DFT results

| Compound | Symmetry | Theory | Result |
|---|---|---|---|
| Ti₂Pt₃Zn₂ | No. 166 | r²SCAN | magnitude of the Zn quadrupole coupling constant 16.9 MHz; highest zero-field quadrupole resonance frequency of the Zn nuclei 5.06 MHz |
| scandium tantalate (ScTaO₄) | No. 15 | r²SCAN | magnitude of the Ta quadrupole coupling constant 2241 MHz; highest zero-field quadrupole resonance frequency of the Ta nuclei 475 MHz |
| La2MgPt3Zn4 | P-4m2 | r²SCAN | magnitude of the Mg quadrupole coupling constant 0.466 MHz; highest zero-field quadrupole resonance frequency of the Mg nuclei 0.140 MHz |
| CoNi | No. 187 | r²SCAN | magnitude of the Ni quadrupole coupling constant 3.19 MHz; highest zero-field quadrupole resonance frequency of the Ni nuclei 1.60 MHz |
| MgNiNpO₆ | No. 15 | r2SCAN+U | magnitude of the Ni quadrupole coupling constant 18.1 MHz; highest zero-field quadrupole resonance frequency of the Ni nuclei 9.04 MHz |
| MnNi6Pt12 | R-3 | r²SCAN | magnitude of the Ni quadrupole coupling constant 10.4 MHz; highest zero-field quadrupole resonance frequency of the Ni nuclei 5.40 MHz |
| TiRh5As | P4/mmm | r²SCAN | magnitude of the As quadrupole coupling constant 34.8 MHz; highest zero-field quadrupole resonance frequency of the As nuclei 17.4 MHz |
| MgGa₂I₈ | No. 12 | r2SCAN+rVV10 | magnitude of the Ga quadrupole coupling constant 11.8 MHz; highest zero-field quadrupole resonance frequency of the Ga nuclei 6.52 MHz |